{"compound": "clean Cu(111)", "system": "surface Cu atom (bonded to 9 Cu, and to F of the adsorbate; level with the adsorbate-free surface's top heavy atom; one of 6 alike) beside reacted NF3 (split into FN (on Cu) and 2 × F (on Cu)), coverage 1.14 per nm²", "method": "r2SCAN ΔSCF on r2SCAN+rVV10 geometries", "remark": "its lab check passed, but had no case like this; other products may be lower", "binding energy E_b of the copper 2p3/2 level with respect to the Fermi energy after calibration to one experimental line [eV]": 932.38, "Cu 2p3/2 BE shift from the substrate signal [eV]": -0.43, "Cu 2p3/2 BE shift from the substrate line (initial-state part only) [eV]": -0.57, "final-state component of the Cu 2p3/2 CLS (referenced to the substrate line) [eV]": 0.14}